Ga3HfZn [P4/mmm, No. 123] by GGA-PBE => formation energy -0.28 eV/atom
MnSe [R3m, No. 160] by GGA-PBE => formation energy -0.35 eV/atom; vs experiment: MnSe (Fm-3m): formation enthalpy -172 kJ/mol
Cl3CsSr [Cmcm, No. 63] by r2SCAN meta-GGA => formation energy -2.62 eV/atom
KSi2O4(OH) [P212121] by r2SCAN+rVV10 => calculated least direct gap 5.73 eV
LiLuO2 [I4_1/amd, No. 141] by HSEsol => calculated band gap 5.83 eV
AsVZr [I4/mmm, No. 139] by r2SCAN meta-GGA => density 7.22 g/cm³, cohesive energy 5.38 eV/atom, states at Fermi level 0.57 per eV per atom
Ta5VS4 [Aem2] by r2SCAN+rVV10 => density 10.06 g/cm³, energy above competing phases 92 meV/atom, cohesive energy 6.74 eV/atom, states at Fermi level 0.09 per eV per atom
CoNi3O4 [Pm-3m, No. 221] by r2SCAN+U+rVV10 => net magnetic moment 0.00 μB/atom
As3Ir [Im-3, No. 204] by HSE06 hybrid DFT => calculated least direct gap 0.80 eV
BiFH2O2 [P2_1/m, No. 11] by HSE06 hybrid DFT => net magnetic moment 0.00 μB/atom
Ca2H5Rh [P4/nmm, No. 129] by r2SCAN meta-GGA => Bader charge of H -0.48 e
BrCl3Rb [I4/mmm, No. 139] by HSE06 hybrid DFT => calculated band gap 2.42 eV